When a 2D sheet of GeO is calculated with PBE, the electron affinity χ is 2.83 eV.